DFT results

formula, case, functional, remark, result
amorphous In-Zn oxide (In:Zn = 1:3), "Zn atom (bonded to 4 O at 1.94 to 2.02 Å), defect-free, quenched sample 5", LAK on r2SCAN geometries, such values missed their lab check; a learned potential made the glass, C_Q(⁶⁷Zn) 14.5 MHz
amorphous Ga-Zn mixed oxide with a molar Ga-to-Zn ratio of 1:1, "Zn atom (bonded to 4 O; 2.70 Å from the defect) at interstitial H (charge +1; as a hydroxyl; nearest metals Zn at 2.2 Å, Zn at 2.5 Å, Ga at 2.7 Å, Zn at 2.7 Å and Ga at 2.8 Å)", LAK on r2SCAN geometries, such values missed their lab check; a learned potential made the glass; includes a lasting rearrangement of the glass, C_Q(⁶⁷Zn) -16.5 MHz
amorphous Ga-Zn mixed oxide with a molar Ga-to-Zn ratio of 1:5, "Zn atom (bonded to 4 O; 3.65 Å from the defect) at an O vacancy holding two H (charge 0; as two H on metals; the missing O was bonded to 1 Ga and 3 Zn; nearest metals Ga at 1.8 Å, Zn at 2.0 Å, Zn at 2.7 Å, Zn at 2.8 Å and Zn at 3.1 Å)", LAK on r2SCAN geometries, "such values missed their lab check; a learned potential made the glass; the sign means little, as η is near 1", C_Q(⁶⁷Zn) 17.2 MHz
amorphous In-Zn oxide (In:Zn = 1:2), "Zn atom (bonded to 4 O; 2.02 Å from the defect) at an O vacancy (charge +2; the missing O was bonded to 4 Zn; nearest metals Zn at 2.0 Å, Zn at 2.4 Å, Zn at 2.8 Å, Zn at 2.8 Å and Zn at 3.1 Å)", r2SCAN, such values missed their lab check; a learned potential made the glass; includes a lasting rearrangement of the glass, C_Q(⁶⁷Zn) 29.2 MHz; quadrupolar asymmetry parameter η_Q 0.45